{"compound": "EtSH adsorbed on amorphous SiO2 with 4.1 Si-CH3 per nm²", "system": "coverage 0.69 per nm², intact", "method": "HSE06-D3//r2SCAN+rVV10", "remark": "not checked against measurements; one small patch, and a learned potential made the glass", "adsorption energy (negative if bound) [eV]": -0.63}